DFT results

A neutral Ga vacancy (site 3 of 3) in Sr2PtZn3Ga4 (space group P-4m2) (30-atom cell, from the pure elements) was studied in PBEsol, where its defect formation energy equals 1.29 eV.
Within r2SCAN+D3(BJ), a neutral Ga-on-P antisite (site 3 of 3) in Ga6NP3As2 (space group Pm) (24-atom cell, from the pure elements) (remark: doubtful) is found to have a defect formation energy of 2.24 eV.
Ba_{i} (q = 0) in Na16Ba6N (space group Im-3m, no. 229) (46-atom cell, chemical potentials of the pure elements) was studied in r2SCAN+SOC (remark: doubtful: it includes the strain energy of another functional's geometry), where its defect formation energy equals 0.96 eV.
Se_{Ga} (q = 0) in In3GaTeSe3 (space group Pmn21, no. 31) (32-atom cell, chemical potentials of the pure elements) was studied in PET-OMat-S+D3(BJ) (machine-learned potential), where its defect formation energy equals 1.82 eV.
V_{Se} (q = 0) (site 1 of 4) in Sb6S2Se4Te3 (space group P1, no. 1) (30-atom cell, chemical potentials of the pure elements) was studied in rev-vdW-DF2, where its defect formation energy equals 1.45 eV.
V_{Ge} (q = 0) (next to 2 Ge and 8 Ti) in Ti4WGe3 (space group C2/c, no. 15) (32-atom cell, chemical potentials of the pure elements) was studied in r2SCAN, where its defect formation energy equals 3.07 eV.
A neutral Br vacancy in RbZn2BO3Br2 (space group R32) (36-atom cell, from the pure elements) was studied in r2SCAN, where its defect formation energy equals 3.89 eV.
Within HSE06+D3(BJ), a neutral Ti vacancy in Zr2Ti2Se5Te3 (space group P1) (36-atom cell, from the pure elements) (remark: doubtful: it includes the strain energy of another functional's geometry) is found to have a defect formation energy of 5.47 eV.